transition-state theory on PBEsol predicts that a single Zn adatom at a close-packed step of Rh(100) (remark: the same calculation in r2SCAN+rVV10 missed its lab check on barriers) has a rate per path of hopping on the terrace (25 °C) of 22 s⁻¹, a rate per path of hopping on the terrace (100 °C) of 4100 s⁻¹, a rate per path of hopping on the terrace (250 °C) of 1.6e+06 s⁻¹ and a rate per path of hopping on the terrace (400 °C) of 4.2e+07 s⁻¹.

transition-state theory on PBEsol with r2SCAN+rVV10's prefactor predicts that a lone In adatom at a square-microfaceted A step on Re(0001) (remark: the same calculation in r2SCAN+rVV10 missed its lab check on barriers; only a scale, as the barrier is under 3 kT) has a rate per path of hopping on the terrace (25 °C) of 1e+11 s⁻¹, a rate per path of hopping on the terrace (100 °C) of 1.7e+11 s⁻¹, a rate per path of hopping on the terrace (250 °C) of 2.9e+11 s⁻¹ and a rate per path of hopping on the terrace (400 °C) of 3.9e+11 s⁻¹.

transition-state theory on r2SCAN+rVV10 with PBEsol's prefactor predicts that a single Cu adatom at a close-packed step, with Ru in every second site of its edge, of Cu(100) (remark: this method missed its lab check on barriers; the added element's arrangement is assumed) has a rate per path of hopping on the terrace (25 °C) of 78 s⁻¹, a rate per path of hopping on the terrace (100 °C) of 11000 s⁻¹, a rate per path of hopping on the terrace (250 °C) of 3e+06 s⁻¹ and a rate per path of hopping on the terrace (400 °C) of 6.9e+07 s⁻¹.

transition-state theory on r2SCAN+rVV10 predicts that a single Zn adatom at a densely packed step edge of Au(100) (remark: this method missed its lab check on barriers) has a rate per path of hopping on the terrace (25 °C) of 4.2 s⁻¹, a rate per path of hopping on the terrace (100 °C) of 1100 s⁻¹, a rate per path of hopping on the terrace (250 °C) of 680000 s⁻¹ and a rate per path of hopping on the terrace (400 °C) of 2.4e+07 s⁻¹.